[HSE06 on r2SCAN geometries] amorphous InGaZnO_x (In/Ga/Zn molar ratio 4/2/3), O atom (bonded to 1 Ga and 2 Zn; to 1 In, 1 Ga and 2 Zn without the defect; 3.30 Å from the defect) at interstitial H (charge +1; as a hydroxyl; nearest metals Zn at 2.3 Å, Zn at 2.4 Å, In at 2.7 Å, In at 2.8 Å and Ga at 2.9 Å) (remark: such values missed their lab check; a learned potential made the glass; the structure isn't a minimum in HSE06; includes a lasting rearrangement of the glass): quadrupole coupling C_Q of ¹⁷O = 4.55 MHz
[r2SCAN + defect scattering theory] zirconium trialuminide (No. 139), Mg replacing Zr, D0_23 structure (remark: not checked against measurements): residual resistivity in the dilute limit (averaged over directions) = 32.3 μΩ cm per at.%, residual resistivity in the dilute limit (along a) = 24.8 μΩ cm per at.%, residual resistivity in the dilute limit (along c) = 47.4 μΩ cm per at.%